First-principles data

| crystal | case | method | remark | result |
|---|---|---|---|---|
| amorphous SiO2 with 4.1 OH per nm² | surface O atom (bonded to Si, and to Si of the adsorbate; 0.3 Å below the adsorbate-free surface's top heavy atom; one of 2 alike) beside the adsorbed product of the step O-H* + O-SiH2I* → (O)2SiH2* + HI (earlier: SiH2I2 binds at O-H and loses I as HI), coverage 0.69 per nm² | r²SCAN on r²SCAN+rVV10 geometries | one small patch, and a learned potential made the glass; the surface is metastable, as it has a lower form; the product may have lower forms | Bader atomic charge q(O) in the electronic ground state -1.62 e; net Bader charge of the core-ionized oxygen atom, core-hole charge included -0.90 e; difference between the highest and lowest initial-state O 1s shifts of like atoms 0.16 eV |
| amorphous SiO2 between TaN(001) electrodes with 4.0 more O per nm² | O atom (bonded to 1 Si at 1.61 Å and 1 Ta at 2.02 Å with an angle of 132°; 2.1 Å into the amorphous SiO2 from the electrode's outer plane) in a stack | r2SCAN meta-GGA | one small model of the interface | net atomic charge of O from Bader analysis of the ground state -1.48 e; electron accumulation on the atom upon its core ionization, counted over bands within approx. 1 eV of the Fermi level -0.01 |
| bare RuO2 (110) substrate | surface O atom (bonded to 2 Ru; level with the surface's top heavy atom; one of 6 alike) | r²SCAN on r²SCAN+rVV10 geometries | - | Bader atomic charge q(O) in the electronic ground state -0.74 e; net Bader charge of the core-ionized oxygen atom, core-hole charge included -0.61 e |
| sapphire (alumina) | carbon-on-aluminum substitution adjacent to the oxygen vacancy (C_Al–V_O), q = +1 | r2SCAN meta-GGA | - | mean Bader charge on 2 O atoms at 1.9 Å from the defect centre -1.42 e; QTAIM charge of a single Al atom 2.4 Å away from the defect centre 2.48 e; mean Bader charge on 2 Al atoms at 2.5 Å from the defect centre 2.49 e; mean Bader charge on 4 O atoms at 2.6 Å from the defect centre -1.67 e; QTAIM charge of a single O atom 2.7 Å away from the defect centre -1.64 e; mean Bader charge on 2 O atoms at 3.1 Å from the defect centre -1.68 e |
| m-hafnium oxide | nitrogen in an interstitial position (N_i), charge -1, on the O site with 3 Hf at 2.04 to 2.14 Å, atom: O with 1 N at 1.51 Å and 3 Hf at 2.20 to 2.30 Å, 1.5 Å from the defect | r2SCAN meta-GGA | - | ground-state q_Bader(O) -0.92 e; change in O Bader charge relative to the perfect crystal 0.37 e |
| amorphous InGaZnO4 with a surface OH density of 6.9 nm⁻² | O atom (bonded to Mo, and to Zn of the surface) of intact adsorbed MoO2Cl2, surface coverage 0.86 nm⁻² | r²SCAN on r²SCAN+rVV10 geometries | one small patch, and a learned potential made the glass; the surface is metastable, as it has a lower form; partly dissociated, with a bond stretched by over 18%; at best metastable, as a reacted form is lower; a bond of the surface opens | Bader atomic charge q(O) in the electronic ground state -0.88 e; net Bader charge of the core-ionized oxygen atom, core-hole charge included -0.59 e; adsorbate's uptake of Bader electrons in response to core ionisation (overstates the charge transfer) 0.35 |
| clean Rh(111) surface | O atom (bonded to C) of intact adsorbed CO, surface coverage 1.01 nm⁻² | r²SCAN on r²SCAN+rVV10 geometries | - | Bader atomic charge q(O) in the electronic ground state -1.10 e; net Bader charge of the core-ionized oxygen atom, core-hole charge included -0.72 e; adsorbate's uptake of Bader electrons in response to core ionisation (overstates the charge transfer) 0.85 |
| bare Ru(0001) | O atom (in CHO2; bonded to C, and to Ru of the surface) of reacted HCOOH (split into CHO2 (on Ru) and H (on Ru)), coverage 0.99 per nm² | r²SCAN on r²SCAN+rVV10 geometries | other products may be lower | Bader atomic charge q(O) in the electronic ground state -1.16 e; net Bader charge of the core-ionized oxygen atom, core-hole charge included -0.76 e; adsorbate's uptake of Bader electrons in response to core ionisation (overstates the charge transfer) 0.70 |
| bare Ir(111) | O atom (in C4CrO4; bonded to C; O-C 1.15 Å; one of 3 alike) of reacted Cr(CO)6 (split into C4CrO4 (on Ir) and 2 × CO (on Ir)), coverage 0.98 per nm² | r²SCAN on r²SCAN+rVV10 geometries | other products may be lower | Bader atomic charge q(O) in the electronic ground state -1.15 e; net Bader charge of the core-ionized oxygen atom, core-hole charge included -0.73 e; adsorbate's uptake of Bader electrons in response to core ionisation (overstates the charge transfer) 0.88; difference between the highest and lowest initial-state O 1s shifts of like atoms 0.37 eV |
| hydroxylated bixbyite In2O3(111), with 3.4 bridging OH per nm² | O atom (in ClMoO2; bonded to Mo, and to In of the surface; one of 2 alike) of the adsorbed product of the step O-H* + MoO2Cl2 → O-MoO2Cl* + HCl, coverage 0.56 per nm² | r²SCAN on r²SCAN+rVV10 geometries | the product may have lower forms | Bader atomic charge q(O) in the electronic ground state -0.94 e |
| clean m-ZrO2(001) | surface O atom (bonded to 3 Zr; 1.7 Å below the surface's top heavy atom; one of 4 alike) | r²SCAN on r²SCAN+rVV10 geometries | the surface is metastable, as it has a lower form | Bader atomic charge q(O) in the electronic ground state -1.29 e; net Bader charge of the core-ionized oxygen atom, core-hole charge included -0.80 e |
| amorphous Si3N4 (NH2: 4.3 nm⁻², NH: 4.3 nm⁻²) | O atom (in C6O6W; bonded to C; 3.0 Å above the adsorbate-free surface's top heavy atom; one of 4 alike) of reacted W(CO)6 (inserted into a surface Si-N bond), surface coverage 0.86 nm⁻² | r²SCAN on r²SCAN+rVV10 geometries | one small patch, and a learned potential made the glass; the surface is metastable, as it has a lower form; other products may be lower | Bader atomic charge q(O) in the electronic ground state -1.16 e; net Bader charge of the core-ionized oxygen atom, core-hole charge included -0.70 e; adsorbate's uptake of Bader electrons in response to core ionisation (overstates the charge transfer) 0.13; difference between the highest and lowest initial-state O 1s shifts of like atoms 0.06 eV |